DFT results

According to HISS, a C_3≡Si• defect near the interface of SiO2 on the polar faces of 4H-SiC (0.8 Å into the 4H-SiC from interface 1, the Si face, (0001), of 4H-SiC against SiO2, total charge 0, reaction: Si• + H2O → Si-OH + H) (remark: one path at one site in one model; the released atom ends up bonded, not free; not checked against measurements) has an EIS − E(DB⁰) − E(H2O, gas) of -0.31 eV, an energy of the transition state with respect to the neutral dangling bond plus free H2O of 0.96 eV and a final-state energy on the reaction path, measured from the unreacted neutral dangling bond and isolated H2O of -1.96 eV.
According to rev-vdW-DF2, adsorbed NH on Rh(211) has a Bader net charge Q_ads of -0.52 e, a ΔΦ upon adsorption (1 adsorbate per 1.07 nm²) of -0.26 eV and a top harmonic vibrational frequency of the adsorbed species of 3325 cm⁻¹.
According to ωB97X-D3(BJ), gaseous CH2ClBr (name: bromochloromethane) has a zero-point energy correction of 0.797 eV, a harmonic wavenumber of the lowest-frequency vibration of 233 cm⁻¹ and a highest normal-mode frequency (harmonic) of 3236 cm⁻¹.
According to HSE06 ΔSCF on r2SCAN+rVV10 geometries, a surface O atom (bonded to H and 2 Al; donating an H bond to O; 2.6 Å below the adsorbate-free surface's top heavy atom) beside intact adsorbed HfBr4 on amorphous Al2O3 with 7.2 OH groups/nm² (θ = 0.90 nm⁻²) (remark: its lab check passed, but had no case like this; one small patch, and a learned potential made the glass; the surface is metastable, as it has a lower form; a bond of the surface opens) has an O 1s BE (vs. E_vac of the adsorbate-free surface, one-point calibration to experiment) of 537.80 eV and a XPS chemical shift of O 1s from the substrate component of 1.80 eV.